Simulation summary

Within HSE06@PBE, ordered RbBSe0.5S2.5 [P21, monoclinic] is found to have a calculated band gap of 3.18 eV.
Al4BSb3As2 [Cm] was studied in PBE+D4 (remark: doubtful: it includes the strain energy of another functional's geometry), where its formation energy equals -0.04 eV/atom.
Within GGA-PBEsol, the (010) Ge2BiSbTe5 surface [Cm, monoclinic] (6.1 Å thick) is found to have a mean distance to the nearest neighbour of 2.756 Å, a distance between the film's outermost nuclei of 3.643 Å and a shortest distance between two atoms of 2.695 Å.
Within PET-OMat-S (machine-learned potential), a neutral Pt vacancy (next to 4 La, 4 Pd and 4 Pt) in La2Pt3Pd3 [P-4m2, tetragonal] (pure-element reservoirs, 32-atom supercell) is found to have a formation energy of 1.03 eV.
Within PET-OMAD-S (machine-learned potential), Cd6Se3Te2S [Cm, monoclinic] is found to have a bulk modulus of 48 GPa.
the (001) CoPdSi2 surface [P21, monoclinic] (9.2 Å thick) was studied in GGA-PBEsol, where its surface energy equals 1.52 J/m2.
2H-molybdenum(IV) telluride [P63/mmc, hexagonal] was studied in DFT-LDA, where its hole mass (harmonic mean over directions) equals 1.208 m_e.
Within DFT-LDA, ordered Hf2Ge0.5Si0.5N4 [C2/m, monoclinic] (remark: doubtful: it includes the strain energy of another functional's geometry) is found to have a formation energy of -1.62 eV/atom.